Q: What does DFT (LDA) give for zinc silicon nitride (ZnSiN2) [R-3m]?
A: The Debye temperature from elastic wave velocities is 800.8 K.

Task: estimate the DFT-PBEsol result for As1 Mg2 P3 Si2 [C2].
Answer: incompressibility 72 GPa

Task: estimate the optB88-vdW result for Cd1 Pb4 S3 Se2 [I4mm] (remark: doubtful: it includes the strain energy of another functional's geometry).
Answer: formation energy -0.64 eV per atom

Q: What does SOGGA11-X give for As1 Ga1 In1 Sb1 [P-4m2]?
A: The mean atomic volume is 28.9 A^3/atom.

Task: estimate the SevenNet-l3i5 (machine-learned potential) result for La2 Mg1 [Cmcm] (ε_biax = -0.5% in the (001) plane).
Answer: lowest q = 0 optical phonon frequency ν_opt (minus sign if imaginary) 22.28 1/cm

Q: What does DFT-r2SCAN give for Al1 As2 Ga2 P1 [P3m1] (ε_biax = +0.75% in the (0001) plane)?
A: The E_strain is 1.314 meV per atom and the half-trace of the in-plane stress tensor (compression negative) is 1.344 GPa.

Q: What does SevenNet-0 (machine-learned potential) give for HfRhNiSn [F-43m]?
A: The c11 is 128.6 GPa, the c12 is 153.0 GPa and the c44 is -17.54 GPa.

Task: estimate the DFT-r2SCAN result for Ge3Sn2SeTe4 [I4mm].
Answer: lowest q = 0 optical phonon frequency ν_opt (minus sign if imaginary) -121.4 1/cm

Q: What does WC give for Al1 In1 Mg1 [Imma] (remark: doubtful)?
A: The density of states N(E) averaged over approximately E_F ± 0.2 eV is 0.398 states/eV per atom.

Q: What does PET-OMat-S (machine-learned potential) give for F1 O2 Pd1 [C2221] (same cell size and shape as NiO2F) (remark: without LO-TO splitting)?
A: The highest phonon wavenumber at q = 0 (without LO–TO splitting) is 973 1/cm.

Task: estimate the PET-OMat-S (machine-learned potential) result for YAlN2 [P3m1].
Answer: formation energy -1.27 eV per atom

Task: estimate the DFT-PBEsol result for LiScSTe [Cc].
Answer: Debye temperature from elastic wave velocities 165.1 K